According to r2SCAN+rVV10, HgGdCsTe$_{3}$ in Cmcm has an occupied Hg 5d band centre relative to the VBM of -7.04 eV, a number of 5s electrons per tellurium atom in filled states of 1.8, an occupied Te 5s band centre relative to the VBM of -10.64 eV, a number of 5p electrons per tellurium atom in filled states of 4.8 and an occupied Te 5p band centre relative to the VBM of -1.82 eV.